scheelite-type barium tungstate (I4_1/a, no. 88), -2.4% uniaxial strain along [001] by r²SCAN → calculated lowest direct band-gap energy E_dir 5.129 eV
calcium metavanadate (C2/m, no. 12), +2.4% biaxial strain in the (001) plane, other dimensions held by HSE06 → calculated lowest direct band-gap energy E_dir 4.568 eV, strain energy E_s 7.092 meV atom⁻¹, half-trace of the in-plane stress tensor (compression negative) 3.454 GPa
SeO2Cl2 (Fdd2), at 2 GPa by DD-RSH-CAM → calculated lowest direct band-gap energy E_dir 5.730 eV
silver metasilicate (P2_12_12_1, no. 19), +0.75% biaxial strain in the (001) plane by PBEsol → calculated lowest direct band-gap energy E_dir 0.615 eV
BaSrRhH5 (Imm2, no. 44), +1.2% uniaxial strain along [100] by MS2 → calculated lowest direct band-gap energy E_dir 0.855 eV
LaHfSbO6 (P312, no. 149), +1% biaxial strain in the (11-20) plane, other dimensions held by PBEsol → calculated lowest direct band-gap energy E_dir 3.314 eV
Al2SSe2 (I4_1md, no. 109), -3.6% uniaxial strain along [110] by HSE06 → calculated lowest direct band-gap energy E_dir 3.603 eV, m_h* (harmonic average over directions) 0.624 m_0, strain energy E_s 1.532 meV atom⁻¹, longitudinal stress in uniaxial tension (+) or compression (−) -0.472 GPa
černýite (CCdTS) by r²SCANh → calculated lowest direct band-gap energy E_dir 1.015 eV; vs expt.: band gap = 1.39 eV (tetragonal)